Calculated properties

Task: estimate the PBEsol result for yttrium cobalt molybdenum oxide (Y₂CoMoO₆) (R3̄, no. 148) (remark: not the ground state).
Answer: cell volume per atom 11 Å³/atom

Q: What does r²SCAN give for CoNi$_3$Al$_4$ (Pmmm) (ε$_{biax}$ = -1% in the (100) plane)?
A: The electronic density of states near the Fermi level (within about 0.2 eV) is 0.491 states/eV per atom, the energy difference ΔE with respect to the unstrained lattice is 1.597 meV atom⁻¹ and the avg. in-plane stress (+ = tension) is -1.703 GPa.

Task: estimate the r2SCAN+D3(BJ)-ATM result for C12H4F4Cl2O2 (P-1).
Answer: E$_f$ -0.5 eV per atom

Task: estimate the GW (G₀W₀@r2SCAN) result for Sn$_2$ZrPbO$_6$ (P4mm).
Answer: theoretical smallest valence-to-conduction band gap at the same k-point 3.374 eV

Task: estimate the MACE-MPA-0 (machine-learned potential) result for Y$_5$ScFe$_2$O$_2$ (Amm2).
Answer: G$_{Hill}$ 24.11 GPa, Young's modulus (Voigt–Reuss–Hill average) 63.89 GPa, ν (Hill average) 0.325, aggregate compressional wave velocity V$_P$ 4.197 km s⁻¹, transverse elastic wave velocity in the polycrystal 2.136 km s⁻¹ and Θ$_D$ (elastic) 263.0 K

Q: What does PET-OMAD-S (machine-learned potential) give for ordered Sn$_{0.8}$Ge$_{0.2}$Te (I4/mmm)?
A: The cell volume per atom is 30 Å³/atom.

Task: estimate the r²SCAN result for ZrNi$_2$Ge$_3$ (I4/mmm).
Answer: lattice parameter along the a axis 3.917 Å, unit-cell edge length c 23.89 Å, theoretical density 7.727 g/cm³ and avg. NN distance r$_{NN}$ 2.398 Å

Q: What does r²SCAN give for ScIn$_2$SiS$_2$ (C2/c)?
A: The lattice parameter along the a axis is 6.728 Å, the unit-cell edge length b is 12.88 Å, the unit-cell edge length c is 6.534 Å, the theoretical density is 4.606 g/cm³, the avg. NN distance r$_{NN}$ is 2.656 Å and the cell angle beta (conventional cell) is 110.9 degrees.

Q: What does HSE03 give for Ti4W5 (P-3m1) (-2% biaxial strain in the (10-10) plane)?
A: The theoretical E$_{gap}$ is 0.0 eV.

Task: estimate the MS-B86bl result for TaRuPt$_4$ (F$\bar{4}$3m).
Answer: near-E$_F$ spin polarization -0.64 % and maximum spin magnetic moment on a single atom 1.275 μB

Task: estimate the PET-OMAD-S (machine-learned potential) result for Ca3Y (Cmmm).
Answer: total energy with respect to the P4/nmm structure 49.67 meV atom⁻¹

Q: What does r²SCAN give for Ag$_4$Co$_3$IrTe$_8$ (R$\bar{3}$m) (ε$_{biax}$ = -3% in the (0001) plane)?
A: The lattice parameter along the a axis is 7.495 Å, the unit-cell edge length c is 24.21 Å, the theoretical density is 7.703 g/cm³, the avg. NN distance r$_{NN}$ is 2.575 Å, the shortest Ag–neighbor distance in the first coordination shell is 2.671 Å and the maximum first-shell bond length around silver is 2.691 Å.